First-principles data

Calculations on a 2D slab of HBiSe2O6 (Cmc21, No. 36) (2 monolayers) with HSE06+D3(BJ) (remark: doubtful) yield an electron affinity of 2.45 eV.
Calculations on a (010)-oriented surface of ZnGaNO (Pmc21, No. 26) (11.2 Å thick) with DFT (LDA) yield an electron affinity of 5.01 eV.